Simulation summary

compound & symmetry & system & theory & remark & result \\
\hline
pseudomorphically strained Cu thin film on an adsorbate-free MgO(100) substrate & - & 1 ML & r2SCAN+rVV10 & - & electron work function 5.15 eV; shortest distance between the first layer and substrate O atoms 2.18 angstrom; atoms-in-molecules (AIM) charge per atom of the first layer -0.07 e; abs(μ$_{spin}$) per atom (Hirshfeld, top layer) 0.00 μ_B; top-layer d-band centroid relative to the Fermi energy -1.67 eV \\
Ni vacancy on Al-terminated D513 Ni2Al3(0001) & - & lowest-energy termination, no surface reconstruction & PBEsol & the same calculation in r2SCAN missed its lab check on pure metals' adatoms; this ideal face wouldn't be stable in equilibrium & activation energy for migration 2.09 eV; Q (E$_f$ + E$_m$) for the stoichiometric crystal at 300 °C 2.50 eV \\
interstitial C at the Σ5 (210)[001] STGB in L1_2-ordered Al$_3$Sc & - & one solute per 1.12 nm² of boundary area & r2SCAN & not checked against measurements & E$_{seg}$,min (bulk interstitial reference in Al$_3$Sc, negative = bound) -0.41 eV \\
a-InGaZnO (In:Ga:Zn = 1:2:1) & - & Zn atom (bonded to 4 O at 1.90 to 2.01 Å), defect-free, melt-quenched sample 1 & r2SCAN with semicore states & such values missed their lab check; a learned potential made the glass & ⁶⁷Zn C_Q 17.5 MHz \\
Si0.5Ge0.5(100), with OH on each dimer's Si and H on its Ge, on alternate sides of the row & - & reaction Ge-H* + aniline → Ge-NHPh* + H2, 1.22 nm² cell, gas at 10 Pa & transition-state theory on rev-vdW-DF2//r2SCAN+rVV10 & this method missed its lab check on sticking probabilities; one random arrangement of the alloy; with estimated vibrations & log10(r$_{net}$ / s⁻¹) per site at 150 °C, competing reactions neglected -12.8; log10(r$_{net}$ / s⁻¹) per site at 250 °C, competing reactions neglected -10.6; log10(r$_{net}$ / s⁻¹) per site at 350 °C, competing reactions neglected -9.1; log10(r$_{net}$ / s⁻¹) per site at 450 °C, competing reactions neglected -8.1 \\
WFCl$_2$⁻ + F dissociation channel of electron attachment to an isolated WF$_2$Cl$_2$ molecule & - & - & r2SCAN-D4//ωB97X-D3(BJ) & not checked against measurements; a ground state's spin is unsure & thermochemical threshold at 0 K 3.74 eV \\
the gas-phase reaction Ge(NMe2)(OH)3 → Ge(NMe2)(OH)2 + OH & - & - & ωB97M(2)//PBE0-D3(BJ) & not checked against measurements & DH_298 (bond dissociation enthalpy) 437.0 kJ/mol \\
amorphous TiO$_2$ with 4.1 OH/nm² & - & tetrakis(dimethylamido)hafnium adsorbed on a full inhibitor layer of bis(dimethylamino)dimethylsilane (bound by SiMe2(NMe2)2 + H* → SiC4H12N* + C2H7N; 2.0 per nm²), less one molecule per cell,, surface cell area 1.46 nm², p = 10 Pa & transition-state theory on r2SCAN+rVV10 & not checked against measurements; one patch of a glass that a learned potential made; with estimated vibrations & log10 θ$_{mol}$,eq (fractional, non-reactive) at 250 °C -0.3 \\
Zr$_3$Al & No. 221 & $\mathrm{O_{i}}$ & LAK + defect scattering theory & not checked against measurements & residual resistivity per atomic percent in the dilute limit 28.3 μΩ cm per at.% \\
beta-silicon nitride & No. 176 & $\mathrm{Sb_{N}}$, N sublattice position coordinated by 3 Si atoms, mean separation 1.74 Å, total spin magnetization 0 μB (charge state -2), 1 μB (charge state -3) & DD-r2SCAN & it has rearranged away from the named sites; one charge is never the lowest (negative U); such values missed their lab check & vertical optical emission energy, conduction band to defect, charge -2 before capture 0.09 eV; E$_{opt}$ (vertical), electron photoionization to the conduction band from charge -3 2.26 eV; E$_{em}$^vert (h⁺ capture, initial q = -3) 4.69 eV; E$_{abs}$ for hole photoemission to the valence band from q = -2 (vertical) 6.86 eV \\
gaseous TiCl4(CO) & - & name: carbonyltetrachlorotitanium & ωB97M-V//ωB97X-D3(BJ) & - & titanium 3d content of the orbital containing the added electron in the relaxed negative ion 73 %; chlorine 3p content of the orbital containing the added electron in the relaxed negative ion 19 %; portion of the geometry-optimised anion's extra-electron orbital falling outside the shells occupied in the free atoms 8 %; excess-electron orbital RMS radius (optimised anion) 1.4 angstrom \\
interstitial Cu in amorphous TiSi$_2$O$_6$ & - & q = +2, E$_F$ = E$_g$/2 above the VBM, average of the lowest-energy sites of all cells & HSE06 on r2SCAN geometries & not checked against measurements; a learned potential made the glass & incorporation energy relative to an isolated Cu atom -2.19 eV \\
hydrogen-terminated germanium (110) with one Ge-H bond per top-layer atom & - & etch step (*Ge)(*GeH)2GeH + HF(g) → (*GeH)2GeHF + *GeH (HF breaking the Ge-Ge back bond), simulation box with 1.36 nm² in-plane area & r2SCAN+rVV10 & not checked against measurements & binding energy of the reactant to the surface (negative if bound) -0.15 eV; reaction energy from separated reactants to product 0.20 eV \\
Ti$_2$CN & No. 141 & W diffusing by the vacancy mechanism, ordered compound, not a random alloy, X_Ti–V_Ti pair (X = migrating atom) & r2SCAN & this method missed its lab check; diffusion in real samples may be far faster & equilibrium-vacancy diffusion activation energy with μ_Ti set to bulk Ti 10.04 eV \\
O-deficient, Ba-doped monoclinic HfO$_2$ (P21/c), 3.12% of cation sites holding Ba and 1.56% of O sites empty for charge neutrality & - & in-plane lattice fixed to the polar phase's (001) plane at -3% biaxial strain, most stable orientation of this phase, one Hf$_{31}$BaO$_{63}$ special quasirandom structure & HSE06 on r2SCAN+rVV10 geometries & not checked against measurements & energy above the polar Pca2_1 film -41.3 meV per formula unit \\
the product complex of the gas-phase reaction CoCp2 + Si(OH)(NH2)3 → Co(OSi(NH2)3)Cp + CpH & - & doublet; second reactant: a molecular model of a silanol on nitride; surface modeled: silicon nitride & ωB97X-D3(BJ) & - & hydrogen–carbon distance for the bond that the reaction forms 1.11 angstrom; Mayer bond index of the H-C bond that the reaction creates 0.89 \\
Al-doped, O-deficient tetragonal ZrO$_2$ (P42/nmc) with Al on 6.25% of cation sites and compensating vacancies on 1.56% of O sites & - & in-plane lattice fixed to the polar phase's (111) plane at -2% biaxial strain, most stable orientation of this phase, one Zr$_{30}$Al$_2$O$_{63}$ special quasirandom structure & HSE06 on r2SCAN+rVV10 geometries & not checked against measurements & computed E$_g$ (counting any defect levels) 5.43 eV \\
surface reaction SiCl$_4$* → SiCl$_3$* + Cl* on the Si-terminated PtSi(011) surface (axes b < a < c) & - & - & rev-vdW-DF2 & - & length of the breaking Si-Cl bond in the transition state 2.13 angstrom; magnitude of the TS imaginary frequency with the slab atoms held fixed 56 cm⁻¹; net atomic Bader charges summed over the adsorbate in the transition state -0.28 e; ZPE correction to the forward barrier -0.03 eV \\
a-InGaZnO (In:Ga:Zn = 5:1:6) & - & Zn atom (bonded to 5 O; to 4 O without the defect; 3.60 Å from the defect) at an O vacancy holding two H (charge 0; as two H on metals; the missing O was bonded to 3 In; nearest metals In at 2.0 Å, In at 2.4 Å, In at 2.5 Å, In at 2.6 Å and In at 3.1 Å) & LAK on r2SCAN geometries & such values missed their lab check; a learned potential made the glass; includes a lasting rearrangement of the glass & ⁶⁷Zn C_Q 14.7 MHz \\
dissociation of adsorbed IrCl(CO)$_2$ into adsorbed Ir(CO)$_2$ and Cl on the Al/Ir-terminated IrAl(110) surface & - & - & optB88-vdW//rev-vdW-DF2 & this method puts whole depositions too far uphill & Δ$_r$E for separately adsorbed species -0.42 eV \\
a 5-atom W cluster on Ti(0001) & - & lowest heaped or upright form & PBEsol & the program warned about an electronic state; the slab's magnetism may be an artefact & shortest W-W bond length in the cluster 2.43 angstrom; minimum distance to surface Ti atoms 2.43 angstrom; net Hirshfeld spin moment of the cluster 0.0 μ_B; adhesion energy relative to the free cluster frozen in its supported geometry (positive = bound) 18.57 eV \\
CH$_2$CH + O → CH$_2$C + OH reaction with all species adsorbed on Mo(110) & - & - & harmonic transition-state theory on RPBE//rev-vdW-DF2 & - & log10 of the forward rate constant in s⁻¹ at 200 °C, per site at unit coverages -1.9; log10 of the forward rate constant in s⁻¹ at 300 °C, per site at unit coverages 0.7; log10 of the forward rate constant in s⁻¹ at 400 °C, per site at unit coverages 2.6; log10 of the reverse rate constant in s⁻¹ at 300 °C, per site at unit coverages 8.4 \\
rhodium silicide & No. 62 & Rh_Si-V_Si pair & RPBE + transition-state theory with r2SCAN vibrations & the same calculation in r2SCAN missed its lab check on diffusion in compounds; a lower path may exist & log10 of the defect diffusion coefficient along the a axis in cm²/s at 300 °C -14.7 \\
SiH$_3$(a) → SiH$_2$(a) + H(a) on the Si-terminated (10$\bar{1}$2) face of TaSi$_2$ & - & - & rev-vdW-DF2 & - & length of the breaking Si-H bond in the transition state 2.19 angstrom; magnitude of the TS imaginary frequency with the slab atoms held fixed 434 cm⁻¹; net atomic Bader charges summed over the adsorbate in the transition state -0.59 e; ZPE correction to the forward barrier -0.10 eV \\